Simulation summary

Q: What does r2SCAN+D3(BJ) give for TiZrS4 [C2/m, #12]?
A: The volume per atom is 20.9 Å3/atom.

Q: What does DFT-PBEsol give for Al2AuAgS4 [P3m1, #156] (1 + 1 superlattice)?
A: The volume per atom is 17.8 Å3/atom.

Task: estimate the DFT-PBEsol result for MgGaZn2 [C2/m, #12].
Answer: volume per atom 16.4 Å3/atom

Q: What does PET-OMat-S (machine-learned potential) give for MgZnSbN3 [Cm] (2 + 2 superlattice)?
A: The volume per atom is 13.7 Å3/atom.

Task: estimate the optPBE-vdW result for Ba4Sb2Sn2AsP [Pm, #6] (1 + 1 superlattice).
Answer: volume per atom 39.1 Å3/atom

Q: What does DFT-PBEsol give for BiHg2SbAs2 [Pm, #6] (1 + 1 superlattice)?
A: The volume per atom is 26.8 Å3/atom.

Q: What does DFT-PBEsol give for Ga3In3As2Sb4 [C222, #21] (2 + 2 superlattice)?
A: The volume per atom is 23.3 Å3/atom.

Q: What does r2SCAN-L give for ZrHfSc2N4 [P4/mmm, #123] (2 + 2 superlattice)?
A: The volume per atom is 11.6 Å3/atom.

Q: What does r2SCAN+D3(BJ) give for MoZrSe4 [Cm, #8]?
A: The volume per atom is 22.4 Å3/atom.

Q: What does vdW-DF-cx give for GaPdZr [P63/mmc, #194]?
A: The volume per atom is 16.9 Å3/atom.

Task: estimate the rSCAN result for Ga2In2P2AsSb [C2, #5] (1 + 1 superlattice).
Answer: volume per atom 25.6 Å3/atom

Q: What does DFT-r2SCAN give for AlOs4 [I4/m, #87]?
A: The volume per atom is 14.1 Å3/atom.

Task: estimate the DFT-r2SCAN result for AlGa3Ba [I4mm, #107].
Answer: volume per atom 22.7 Å3/atom

Task: estimate the DFT-PBEsol result for PbSeS [P4/mbm] (1 + 1 superlattice).
Answer: volume per atom 24.5 Å3/atom

Task: estimate the DFT-HSE06 result for InHfSc2 [P4/mmm, #123].
Answer: volume per atom 23.0 Å3/atom

Q: What does DFT (LDA) give for PbSrH2O2ClBr [P3m1, #156] (1 + 1 superlattice)?
A: The volume per atom is 18.0 Å3/atom.

Task: estimate the MS-B86bl result for Ni2BC [Amm2] (1 + 1 superlattice).
Answer: volume per atom 8.0 Å3/atom

Task: estimate the DFT-r2SCAN result for CoPdSi2 [P21/m] (1 + 1 superlattice).
Answer: volume per atom 13.1 Å3/atom

Task: estimate the DFT-PBEsol result for Li2RbTlSe2 [P4mm, #99].
Answer: volume per atom 24.9 Å3/atom

Task: estimate the DFT-r2SCAN result for Co4VLu [F-43m, #216] (remark: doubtful).
Answer: volume per atom 13.6 Å3/atom

Q: What does DFT-r2SCAN give for CaSrNa2Sb2 [P-4m2, #115] (1 + 1 superlattice)?
A: The volume per atom is 35.2 Å3/atom.

Q: What does DFT-PBEsol give for BiAl2Rb2AsH2 [Pc, #7] (2 + 2 superlattice)?
A: The volume per atom is 25.5 Å3/atom.

Task: estimate the DFT-PBEsol result for Sn2MgCaO6 [C2/m, #12] (2 + 2 superlattice).
Answer: volume per atom 11.5 Å3/atom

Q: What does SevenNet-l3i5 (machine-learned potential) give for PbSiGe6C2 [Imm2, #44] (1 + 1 superlattice)?
A: The volume per atom is 18.7 Å3/atom.